First-principles data

AgAuPd<sub>2</sub>Sb<sub>8</sub> in I4/mmm
functional: GGA-PBEsol
E<sub>f</sub>: -0.11 eV atom⁻¹

Ta2BSe2 in R-3m
functional: rVV10
E<sub>f</sub>: -0.72 eV atom⁻¹

ZrAu2Al in Fm-3m
functional: r²SCAN
E<sub>f</sub>: -0.58 eV atom⁻¹

CoSe<sub>2</sub> in P-3m1
functional: LDA
E<sub>f</sub>: -0.39 eV atom⁻¹
measured: CoSe2 (Pa-3): formation enthalpy -92.5 kJ/mol (298.15 K, from cell measurements at 343 to 431 K, electrochemical cell)

CaSn<sub>2</sub> in R-3m
functional: SevenNet-0 (machine-learned potential)
E<sub>f</sub>: -0.46 eV atom⁻¹

Cd<sub>2</sub>CuGaS<sub>3</sub>Te in Cm
functional: PET-OMat-S (machine-learned potential)
E<sub>f</sub>: -0.50 eV atom⁻¹

C<sub>6</sub>HfY<sub>4</sub>Zr in C2/m
functional: GGA-PBEsol
E<sub>f</sub>: -0.33 eV atom⁻¹

Ni<sub>5</sub>Pt<sub>3</sub>Zr in Imm2
functional: r²SCAN
E<sub>f</sub>: -0.36 eV atom⁻¹

Cd<sub>4</sub>S<sub>3</sub>Te<sub>3</sub>Zn<sub>2</sub> in Cm
functional: r²SCAN
E<sub>f</sub>: -0.62 eV atom⁻¹

Pd<sub>6</sub>SiSn<sub>2</sub> in P-62m
functional: vdW-DF-cx
remark: doubtful: it includes the strain energy of another functional's geometry
E<sub>f</sub>: -0.60 eV atom⁻¹

AlMg<sub>2</sub>NaS<sub>3</sub>Se in Cm
functional: HSE06
E<sub>f</sub>: -1.39 eV atom⁻¹

InSbSe<sub>3</sub> in Cmc2<sub>1</sub>, two-dimensional structure, 1L
functional: TM
remark: doubtful: it includes the strain energy of another functional's geometry
E<sub>f</sub>: -0.39 eV atom⁻¹

Fe<sub>2</sub>Ni<sub>3</sub>Pd<sub>2</sub>Pt<sub>3</sub> in P1
functional: GGA-PBEsol
E<sub>f</sub>: -0.10 eV atom⁻¹

Cl<sub>6</sub>CsInPb in P312
functional: TM
remark: doubtful: it includes the strain energy of another functional's geometry
E<sub>f</sub>: -1.46 eV atom⁻¹

AlCoLa in Pbcm
functional: r²SCAN
E<sub>f</sub>: -0.27 eV atom⁻¹

InI2 in Pnna
functional: HSE06
E<sub>f</sub>: -0.70 eV atom⁻¹